amorphous InGaZnO4 of low density (5.53 g/cm³), O atom (bonded to 1 In, 1 Ga and 1 Zn; to 2 In, 1 Ga and 1 Zn without the defect; 2.19 Å from the defect) at an O vacancy holding one H (charge +1; as H on metal; the missing O was bonded to 2 In and 1 Ga; nearest metals In at 2.1 Å, In at 2.2 Å, Ga at 2.9 Å, Zn at 3.8 Å and Zn at 4.1 Å) by r²SCAN (remark: such values missed their lab check; a learned potential made the glass) => quadrupole coupling C_Q of ¹⁷O 4.40 MHz, field-gradient asymmetry η 0.79